Simulation summary

crystal	system	functional	average effective coordination number of Zr	average bond length l<sub>av</sub> of Zr [Å]	average effective coordination number of O	average bond length l<sub>av</sub> of O [Å]
polar orthorhombic (Pca21) ZrO2	(001) film at +2% biaxial strain	r²SCAN+rVV10	6.6	2.158	3.3	2.158